- MgO3Ti in Cmc21: MACE-MPA-0 (machine-learned potential) formation energy per atom -3.01 eV atom⁻¹; vs experiment: MgO3Ti (geikielite, R-3): formation enthalpy = -1572.6 kJ/mol (298.15 K)
- In5GaAs6 in P3m1: GGA-PBEsol (remark: without LO-TO splitting) maximum zone-center phonon frequency (no LO-TO splitting) 243 1/cm
- AgCl4In in I-4, at a pressure of 1.5 GPa: r²SCAN (remark: doubtful: two programs disagree under PBEsol) c-axis lattice parameter 11.26 angstrom
- MnPbSc in P63/mmc: r²SCAN bulk elastic modulus 66 GPa
- AgS8Sc5 in F-43m: GGA-PBEsol lowest Γ-point phonon frequency excluding acoustic modes (imaginary reported as negative) 81.32 1/cm
- CoNi3Al2 in P2/m: GGA-PBEsol total magnetic moment per atom 0.27 Bohr magnetons per atom
- Ag4AuPd3Sc4 in Imm2: r²SCAN average DOS within approximately ±0.4 eV of the Fermi level 0.483 states/eV per atom, highest Gamma-point phonon wavenumber of the calculated cell 240.6 1/cm, enthalpy of mixing ΔH_mix from the I4mm end members ScAuAg and ScPdAg -1.371 meV/atom
- Cu4NiSn in F-43m, lattice fixed to that of AuCu4Sn: HSEsol average DOS within approximately ±0.2 eV of the Fermi level 0.477 states/eV per atom
- Al3As5Ga2 in C2: HSE calculated band gap 2.11 eV
- CS3Y4 in I4/mmm: HSE formation energy per atom -1.84 eV atom⁻¹
- Ru6AlSi in P4/mmm: r²SCAN volume 13.5 Å³/atom
- AgGa2NaS4 in I-42m: GGA-PBEsol volume 21.7 Å³/atom
- Al4SbSn in P4/mmm: GGA-PBEsol density 4.248 g cm⁻³, mean distance to the closest neighbouring atom 2.845 angstrom, lattice parameter along the a axis 3.955 angstrom, c-axis lattice parameter 8.710 angstrom, average Al-site bond length (10 nearest neighbors) 3.086 angstrom
- CaSn2Te3 in Immm: GGA-PBEsol Hill shear modulus 25.47 GPa, E_VRH 64.24 GPa, Voigt-Reuss-Hill Poisson ratio ν_VRH 0.261, isotropic aggregate VP 3.683 km/s, transverse elastic wave velocity in the polycrystal 2.094 km/s
- MoTaW2 in Immm, at a pressure of 16 GPa: GGA-PBEsol lowest Γ-point phonon frequency excluding acoustic modes (imaginary reported as negative) 161.3 1/cm
- CGeSn in F222: GGA-PBEsol volume 18.6 Å³/atom